Ti₅RuFe₄ in P4/mmm was studied in DFT (PBEsol), where its lattice constant a equals 2.948 Å, its lattice constant c equals 14.70 Å, its density equals 7.330 g/cm³, its mean distance to the nearest neighbour equals 2.545 Å and its shortest distance between two atoms equals 2.538 Å.
Within r2SCAN meta-GGA, an iron atom occupying a cobalt lattice site (FeCo) (next to 4 Ge and 4 Si) in Co₂Ni₂Ge₃Si₅ in Cm (x_Fe = 25%) is found to have a lattice constant a of 12.84 Å, a lattice constant b of 3.842 Å, a lattice constant c of 6.658 Å, a mean distance from the doped site to its 8 nearest neighbours of 2.348 Å and a change in volume per atom of 0.031 %.
As substituting for Te (next to 2 Sb and 1 Sc) in ScSbSe2Te in P1 (1 in 6) was studied in r2SCAN+D3(BJ), where its lattice constant a equals 3.930 Å, its lattice constant b equals 7.144 Å, its lattice constant c equals 10.11 Å, its mean distance from the doped site to its 3 nearest neighbours equals 2.684 Å and its change in volume per atom equals -1.930 %.
A tellurium atom occupying an arsenic lattice site (TeAs) in MgHgSi₂As₄ in I4̄ (substituted fraction x = 1/20) was studied in r2SCAN meta-GGA, where its lattice constant a equals 5.947 Å, its lattice constant c equals 10.92 Å, its mean distance from the doped site to its 4 nearest neighbours equals 2.774 Å and its change in volume per atom equals 1.930 %.